We ran DD-PBE0 on HSE06 geometries on Ge on the Al site neighboring S on the N site in AlN (aluminum nitride) (charge -1, spin 1/2, about Cs symmetry, nucleus: Al with 4 N at 1.86 to 1.91 Å, 4.79 Å from the atom with the most spin, mean of 3 alike) (remark: the isotropic part lacks core polarization) and found that its ²⁷Al Fermi contact coupling A_iso is 14.0 MHz and its ²⁷Al anisotropic hyperfine constant b (A∥ = a + 2b) is 0.85 MHz.